Computed values

[WC] tetragonal AlAsB2P2 (I-4m2, no. 119): hole mass (harmonic mean over directions) = 0.283 m_e
[LDA] trigonal CaO6SnW (P312, no. 149) (remark: doubtful): hole mass (harmonic mean over directions) = 3.229 m_e
[PBEsol] orthorhombic BeMg2SeTe3Zn (Amm2, no. 38): hole mass (harmonic mean over directions) = 0.334 m_e, shear modulus (Hill average) = 18.71 GPa, Young's modulus (Hill average) = 49.56 GPa, Poisson's ratio (Hill average) = 0.325, longitudinal speed of sound in a polycrystal = 4.027 km/s
[WC] Rb2SnF2Cl4 (C2/m) (remark: doubtful): hole mass (harmonic mean over directions) = 1.899 m_e
[r²SCAN] monoclinic Cd2O3Zn (Cc, no. 9) (remark: doubtful: the gap is so narrow that the bands may be inverted): hole mass (harmonic mean over directions) = 0.170 m_e
[r2SCAN+D3(BJ)] monoclinic AlGaIn2S2Se2 (Pm, no. 6): hole mass (harmonic mean over directions) = 0.391 m_e, highest zone-centre vibration of the computed cell = 393.0 cm⁻¹, energy of mixing from InGaSSe and InAlSSe in the Pm structure = 3.141 meV/atom
[TASK] orthorhombic Al2SSe2 (Imm2, no. 44): hole mass (harmonic mean over directions) = 1.333 m_e
[r2SCAN+SOC] monoclinic AlCsS2 (C2/c, no. 15): hole mass (harmonic mean over directions) = 1.928 m_e
[r²SCAN] trigonal F6LiOs (P312, no. 149) (remark: doubtful): hole mass (harmonic mean over directions) = 5.716 m_e
[r²SCAN] orthorhombic AuO3Sc (Cmmm, no. 65): hole mass (harmonic mean over directions) = 2.072 m_e
[r²SCAN] tetragonal Ba2O6TlV (I4/m, no. 87) (remark: doubtful): hole mass (harmonic mean over directions) = 0.787 m_e, shear modulus (Hill average) = 69.11 GPa, Young's modulus (Hill average) = 178.9 GPa, elastic constant C11 = 237.7 GPa, elastic constant C12 = 97.93 GPa
[r²SCAN] monoclinic Al2Cu2SSe3 (Pm, no. 6): hole mass (harmonic mean over directions) = 0.977 m_e, highest zone-centre vibration of the computed cell = 466.9 cm⁻¹, energy of mixing from CuAlSe2 and CuAlS2 in the P42/m structure = 0.630 meV/atom
[TASK] monoclinic Cd2HgSTe2 (C2, no. 5): hole mass (harmonic mean over directions) = 0.476 m_e
[r²SCAN] RbAgGaF5 (Pmmm) (remark: doubtful): hole mass (harmonic mean over directions) = 6.906 m_e
[r²SCAN] CaCd3O4 (Pmmm) (remark: doubtful): hole mass (harmonic mean over directions) = 0.783 m_e
[PBEsol] tetragonal Se5SnZn4 (I-4, no. 82): hole mass (harmonic mean over directions) = 0.855 m_e, shear modulus (Hill average) = 6.87 GPa, Young's modulus (Hill average) = 19.80 GPa, elastic constant C11 = 64.63 GPa, elastic constant C12 = 50.80 GPa
[BEEF-vdW] BaIn2Se4 (I422): hole mass (harmonic mean over directions) = 1.001 m_e, shear modulus (Hill average) = 13.36 GPa, Young's modulus (Hill average) = 33.50 GPa, elastic constant C11 = 35.21 GPa, elastic constant C12 = 13.44 GPa, elastic constant C13 = 11.66 GPa
[r²SCAN] Ba2ScAsS2O4 (I4/mmm): hole mass (harmonic mean over directions) = 0.680 m_e
[r2SCAN+rVV10] Hf3Si3N8 (R-3m): hole mass (harmonic mean over directions) = 0.651 m_e
[PBEsol] tetragonal AlInSrTe4 (P4/nbm, no. 125): hole mass (harmonic mean over directions) = 0.545 m_e, shear modulus (Hill average) = 14.79 GPa, Young's modulus (Hill average) = 37.12 GPa, elastic constant C11 = 39.61 GPa, elastic constant C12 = 17.23 GPa, elastic constant C13 = 13.51 GPa
[HLE16] cubic HgKPSr (F-43m, no. 216): hole mass (harmonic mean over directions) = 0.414 m_e
[r2SCAN+D3(BJ)] orthorhombic Au2KNaSe2 (Amm2, no. 38): hole mass (harmonic mean over directions) = 0.726 m_e
[LDA] hexagonal BeSeSnTe (P63mc, no. 186) (remark: doubtful: the gap is so narrow that the bands may be inverted): hole mass (harmonic mean over directions) = 0.324 m_e
[r²SCAN] TiSiO4 (P63mc) (remark: doubtful): hole mass (harmonic mean over directions) = 1.804 m_e